First-principles data

With HSE06+D3, we obtain for La2In2SeS5 (space group Cm) an average La-site bond length (6 nearest neighbors) of 2.887 Å.
With PBEsol, we obtain for monoclinic InLaGe₂O₇ (space group C2/m, no. 12) an average La-site bond length (6 nearest neighbors) of 2.424 Å.
Calculations on monoclinic SrLaSn₄ (space group P2/m, no. 10) with r2SCAN yield an average La-site bond length (6 nearest neighbors) of 3.321 Å.
Calculations on LaBi3Mo4N12 (space group C2) with HSE06 yield an average La-site bond length (6 nearest neighbors) of 2.558 Å.